{"compound": "GaN(10-10) with one F atop each top-layer Ga and one H atop each top-layer N, after 8.1 HF/nm² uptake", "system": "0.99 nm² slab cell", "method": "r²SCAN+rVV10", "remark": "a rebuilt layer, which a real surface needn't reach; from a provisional projection", "ICOHP(H-N), mean for added H bonded to 1 N [eV]": -9.40, "mean ICOBI per H–N bond, added H with 1 N neighbours": 0.84}
{"compound": "initially bare β-Si3N4(10-10), after adsorbing 4.5 HBr per nm²", "system": "1.32 nm² cell", "method": "r²SCAN+rVV10", "remark": "a rebuilt layer, which a real surface needn't reach; from a provisional projection", "ICOHP(H-N), mean for added H bonded to 1 N [eV]": -8.63, "mean ICOBI per H–N bond, added H with 1 N neighbours": 0.85}